Calculated properties

[r2SCAN] tetragonal In₂CuAgSe₄ [#121] (remark: without LO-TO splitting): top zone-centre optical mode = 210 cm^-1
[HSE06] CuAg2In [I4/mmm]: elastic stiffness constant C44 = 44.33 GPa
[r2SCAN] rock-salt SnTe [Fm-3m], +2% uniaxial strain along [110]: energy difference ΔE with respect to the unstrained lattice = 2.261 meV/atom, longitudinal stress in uniaxial tension (+) or compression (−) = 1.122 GPa
[MVS] MnAu5 [Cmmm]: D(E) averaged from about 0.2 eV below to about 0.2 eV above E_F = 0.321 states/eV per atom, spin polarization near the Fermi level = -17.92 %, maximum local spin moment = 4.229 μB
[optPBE-vdW] hexagonal CSi₃ [#187]: mean atomic volume = 15 Å^3/atom
[r2SCAN] rhombohedral Zn₂HgBeS₄ [#160], under uniaxial strain of -1.5% in the [11̄00] direction: energy difference ΔE with respect to the unstrained lattice = 1.086 meV/atom, longitudinal stress in uniaxial tension (+) or compression (−) = -1.179 GPa
[PBEsol] hexagonal Ti₂Ta₃N₅ [#187]: density = 11.51 g/cm^3, mean nearest-neighbor separation = 2.173 Å, lattice parameter along the a axis = 2.909 Å, c = 13.95 Å, avg. NN distance at the Ti site (6 neighbors) = 2.159 Å
[PBEsol] MgAl2Se4 [I-42m]: electron effective mass = 0.18 m₀
[LDA] hexagonal HfTe [#186]: formation enthalpy = -0.2 eV per atom
[PBEsol] tetragonal Sn₃In [#139]: compression modulus = 53 GPa
[PBEsol] tetragonal BiSnBa₂ [#123]: mean atomic volume = 36 Å^3/atom
[LDA] tetragonal CuAgHf₂ [#99]: formation enthalpy = -0.1 eV per atom